DFT results

## CdSnZn2Te4 (I-4), In substituting for Cd, 1 in 4
r2SCAN+rVV10 results
remark: doubtful: it includes the strain energy of another functional's geometry
substitution energy E_sub: 0.8 eV